Calculated properties

With r²SCAN ΔSCF, we obtain for substitutional O on the P site next to substitutional Si on the In site (O_P–Si_In) in InP (charge +2, atom: P with 1 Si at 2.30 Å and 3 In at 2.60 to 2.61 Å, 2.3 Å from the defect) (remark: such values missed their lab check, which had only other elements; one k-point can split like atoms by about 0.3 eV) a ΔBE(P 2p) vs. defect-free bulk of 0.74 eV, an initial-state contribution to the P 2p core-level shift relative to the perfect crystal of 0.67 eV and a screening contribution to the P 2p binding-energy shift with respect to the pristine crystal of 0.07 eV.